Calculated properties

Task: estimate the HSE06 hybrid DFT result for Sr4ZnCdBi4 (space group Cm, #8) (under biaxial strain of +3.6% in the (001) plane).
Answer: calculated band gap 0.28 eV